DFT results

1. TaOs3Be8 (space group #156), osmium-189 Mössbauer spectra: DFT (r2SCAN) average isomer shift relative to a ¹⁸⁹Ir source -0.07 mm/s
2. Os4Al13 (space group C2/m), 189Os Mössbauer spectrum: DFT (r2SCAN) average isomer shift relative to a ¹⁸⁹Ir source -0.12 mm/s